Ag2MnZrSe4 (silver manganese zirconium selenide) in Fmm2, orthorhombic / r²SCAN (remark: doubtful) / mean electron effective mass 0.94 electron masses